First-principles data

Within DFT (r2SCAN), tetragonal Al₆Ga₃CdHg₃Pd₃Ir₈ (P4mm) is found to have a modulus of rigidity (G) of 75 GPa and a Young's modulus of 195 GPa.

PbMg(BO3)2 (R-3) was studied in DFT (r2SCAN), where its modulus of rigidity (G) equals 75 GPa and its Young's modulus equals 191 GPa.

monoclinic PtPd₃As₈ (P2₁) was studied in r²SCAN+rVV10, where its modulus of rigidity (G) equals 69 GPa and its Young's modulus equals 177 GPa.

Within DFT-PBEsol, β-GaCo is found to have a modulus of rigidity (G) of 80 GPa and a Young's modulus of 213 GPa.

tetragonal Al₂BeSiN₄ (I4̄2m) was studied in r²SCAN+rVV10, where its modulus of rigidity (G) equals 149 GPa and its Young's modulus equals 365 GPa.

MgGaAlSi10O24 (P1) was studied in DFT-PBEsol, where its modulus of rigidity (G) equals 19 GPa and its Young's modulus equals 50 GPa.

Within DFT (r2SCAN), Ti2AgC (P-3m1) is found to have a modulus of rigidity (G) of 74 GPa and a Young's modulus of 186 GPa.

Within r²SCAN+rVV10, orthorhombic TiBaN₂ (Pbca) is found to have a modulus of rigidity (G) of 27 GPa and a Young's modulus of 74 GPa.

Y7AlW8O32 (Fmm2) was studied in r²SCAN+U, where its modulus of rigidity (G) equals 72 GPa and its Young's modulus equals 187 GPa.

Nb3MoTe6OF23 (P1) was studied in r²SCAN+rVV10, where its modulus of rigidity (G) equals 6 GPa and its Young's modulus equals 16 GPa.

CsSeS (P-1) was studied in DFT (LDA), where its modulus of rigidity (G) equals 7 GPa and its Young's modulus equals 20 GPa.

triclinic Mo₃Rb₇O₁₃ (P1̄) was studied in r²SCAN+U, where its modulus of rigidity (G) equals 11 GPa and its Young's modulus equals 28 GPa.

Within r²SCAN+rVV10, tetragonal Cr₄Sr₃P₄ (I4/mmm) is found to have a modulus of rigidity (G) of 27 GPa and a Young's modulus of 67 GPa.

tetragonal ZrGeTe (P4/nmm) was studied in r²SCAN+rVV10, where its modulus of rigidity (G) equals 42 GPa and its Young's modulus equals 99 GPa.

Within r²SCAN+rVV10, hexagonal W₅N₆ (P6₃/mcm) is found to have a modulus of rigidity (G) of 247 GPa and a Young's modulus of 604 GPa.

Within r²SCAN+rVV10, (AsH3)(As4S4) (P1) is found to have a modulus of rigidity (G) of 4 GPa and a Young's modulus of 11 GPa.

Within DFT (r2SCAN), hexagonal KB₂₁H₁₈ (P6₃/m) is found to have a modulus of rigidity (G) of 3 GPa and a Young's modulus of 8 GPa.

Within DFT (r2SCAN), LaTiNbO6 (P212121) is found to have a modulus of rigidity (G) of 77 GPa and a Young's modulus of 201 GPa.

tetragonal Mn₄N₃ (I4/mmm) was studied in DFT (r2SCAN), where its modulus of rigidity (G) equals 101 GPa and its Young's modulus equals 245 GPa.

Within r²SCAN+rVV10, trigonal PaCsSb₂ (P3̄m1) is found to have a modulus of rigidity (G) of 14 GPa and a Young's modulus of 36 GPa.

HfSn2O6 (Cmmm) was studied in DFT (r2SCAN), where its modulus of rigidity (G) equals 101 GPa and its Young's modulus equals 262 GPa.

orthorhombic RhMg₄LiF₁₂ (P2₁2₁2) was studied in DFT (r2SCAN), where its modulus of rigidity (G) equals 45 GPa and its Young's modulus equals 117 GPa.

AcSb (Fm-3m) was studied in r²SCAN+rVV10, where its modulus of rigidity (G) equals 33 GPa and its Young's modulus equals 82 GPa.

trigonal Hf₃GeSe₇ (P3̄) was studied in DFT (r2SCAN), where its modulus of rigidity (G) equals 25 GPa and its Young's modulus equals 59 GPa.

Within DFT (r2SCAN), rhombohedral Ir₃Gd₂Si (R3̄m) is found to have a modulus of rigidity (G) of 69 GPa and a Young's modulus of 184 GPa.

Within DFT (r2SCAN), trigonal Au₁₁PtTa₃Ti₁₇C₁₆ (P3̄m1) is found to have a modulus of rigidity (G) of 97 GPa and a Young's modulus of 252 GPa.

Within DFT (r2SCAN), orthorhombic MoTi₇N₈ (Immm) is found to have a modulus of rigidity (G) of 188 GPa and a Young's modulus of 466 GPa.

ZnTiO3 (Imma) was studied in r²SCAN+U, where its modulus of rigidity (G) equals 57 GPa and its Young's modulus equals 154 GPa.

Within r²SCAN+U, Mg7Th2O11 (P4/nmm) is found to have a modulus of rigidity (G) of 105 GPa and a Young's modulus of 261 GPa.

Within DFT (r2SCAN), YScGa (I4/mmm) is found to have a modulus of rigidity (G) of 47 GPa and a Young's modulus of 115 GPa.

rhombohedral Zr₄SrN₅ (R3̄m) was studied in DFT-PBEsol, where its modulus of rigidity (G) equals 143 GPa and its Young's modulus equals 352 GPa.

rock-salt SrSe was studied in r²SCAN+rVV10, where its modulus of rigidity (G) equals 31 GPa and its Young's modulus equals 76 GPa.